alpha-quartz silica, complex formed by a fluorine atom occupying an oxygen lattice site and a fluorine atom occupying an oxygen lattice site (FO–FO), charge -1, spin 1/2, about C1 symmetry, nucleus: O with 2 Si at 1.60 to 1.61 Å, 3.31 Å from the atom with the most spin by PBEsol on HSE06 geometries (remark: this charge is never the stable one) => isotropic ¹⁷O hyperfine coupling a -28.4 MHz, axial ¹⁷O hyperfine coupling b (A∥ = a + 2b) -1.93 MHz, quadrupole coupling eQVzz/h of ¹⁷O -5.43 MHz, net spin on the atom (in its Voronoi cell) 0.041 electrons
monoclinic hafnium oxide (P2₁/c, No. 14), nickel atom occupying a hafnium lattice site (NiHf), charge +1, spin 1/2, about C1 symmetry, nucleus: O with 3 Hf at 2.03 to 2.16 Å, 3.01 Å from the atom with the most spin by PBEsol on HSE06 geometries (remark: a lower, rearranged state exists; the ground state is unsure) => isotropic ¹⁷O hyperfine coupling a -1.87 MHz, axial ¹⁷O hyperfine coupling b (A∥ = a + 2b) -5.55 MHz, quadrupole coupling eQVzz/h of ¹⁷O -0.95 MHz, net spin on the atom (in its Voronoi cell) 0.034 electrons
InGaZnO4 (P2/m), Zn on Ga's site next to Zn on Ga's site, Ga and Zn ordered in rows, charge 0, spin 1, about C2h symmetry, nucleus: O with 3 Zn at 2.01 to 2.04 Å, with the most spin, mean of 2 alike by r2SCAN on HSE06 geometries (remark: in a test radical the isotropic part was over 25% off the all-electron value) => isotropic ¹⁷O hyperfine coupling a -42.5 MHz, axial ¹⁷O hyperfine coupling b (A∥ = a + 2b) -46.2 MHz
alpha-alumina (R3̄c, No. 167), complex formed by a nitrogen atom occupying an oxygen lattice site and a carbon atom occupying an oxygen lattice site (NO–CO), charge 0, spin 1/2, about C1 symmetry, nucleus: O with 4 Al at 1.83 to 1.97 Å, 2.55 Å from the atom with the most spin by PBEsol on HSE06 geometries => isotropic ¹⁷O hyperfine coupling a -8.79 MHz, axial ¹⁷O hyperfine coupling b (A∥ = a + 2b) -6.97 MHz, quadrupole coupling eQVzz/h of ¹⁷O 2.72 MHz, net spin on the atom (in its Voronoi cell) 0.043 electrons